Simulation summary

| formula | space group | functional | ΔE_f [eV per atom] | experimental value |
|---|---|---|---|---|
| AsBiO4 | Pmn21, #31 | r²SCAN | -1.39 | AsBiO4 (phase not stated): formation enthalpy = -795.21 kJ/mol, or -1.3736 eV/atom (298.15 K) |
| Cu2LiS4V | P-42m, #111 | r²SCAN | -0.90 | - |
| CdCsO12S3Sb | P63, #173 | PBEsol | -1.50 | - |
| As12ReSn2Tc5 | P-42m, #111 | r2SCAN+rVV10 | -0.25 | - |
| HI2Rb | I4/mcm, #140 | r2SCAN+rVV10 | -0.87 | - |
| Cs2MnSnCl6 | P4/mbm | r2SCAN+rVV10 | -1.85 | - |
| LiN3Nb2 | Immm, #71 | r²SCAN | -1.24 | - |
| SrCd2 | P63/mmc | r²SCAN | -0.35 | - |
| Au3Rb2Tl | Pmma, #51 | r2SCAN+rVV10 | -0.29 | - |
| Br9In2Nb3 | C2/m, #12 | r2SCAN+rVV10 | -0.99 | - |
| B4ScV | Cmmm, #65 | r²SCAN | -0.80 | - |
| ThRhSn | P-62m | r²SCAN | -0.98 | - |
| Br3In | C2/m, #12 | r2SCAN+rVV10 | -1.01 | formation enthalpy = -428.9 kJ/mol (298.15 K) |
| C2O6Y2 | C2/m, #12 | r²SCAN | -2.56 | - |
| CaGeSr | Pnma, #62 | r2SCAN+rVV10 | -0.74 | - |
| Na4MgCr3O12 | Ia-3 | r²SCAN | -2.13 | - |